Computed values

We ran hybrid DFT (HSE06) on the Bi<sub>Ga</sub> defect in β-Ga<sub>2</sub>O<sub>3</sub> in C2/m (Wyckoff site 4i, x = 0.34, y = 0, z = 0.19) (remark: further charges may be stable) and found that its charge-state transition level (+/2+) referenced to the VBM is 1.85 eV, its charge-state transition level (+/2+) under the CBM is 2.35 eV, its charge-state transition level (0/+) referenced to the VBM is 2.02 eV and its charge-state transition level (0/+) under the CBM is 2.19 eV.
We ran DD-RSH-CAM on the S<sub>As</sub> defect in As<sub>3</sub>Sr<sub>2</sub>Zn<sub>2</sub> in C2/m (Wyckoff site 4i, x = 0.35, y = 0, z = 0.71) and found that its charge-state transition level (0/+) referenced to the VBM is 0.67 eV and its charge-state transition level (0/+) under the CBM is 0.01 eV.
We ran hybrid DFT (HSE06) on the Fe<sub>Ga</sub> defect in Ag<sub>2</sub>Ga<sub>2</sub>SeTe<sub>3</sub> in C2 and found that its charge-state transition level (-/0) referenced to the VBM is 0.28 eV and its charge-state transition level (-/0) under the CBM is 0.98 eV.
When the Li<sub>Ta</sub> defect in lithiowodginite (LiO<sub>8</sub>Ta<sub>3</sub>) (Wyckoff position 8f (0.24, 0.09, 0.75)) is calculated with r2SCAN with HSE06 band edges, the charge-state transition level (4-/2-) referenced to the VBM is 2.06 eV and the charge-state transition level (4-/2-) under the CBM is 2.88 eV.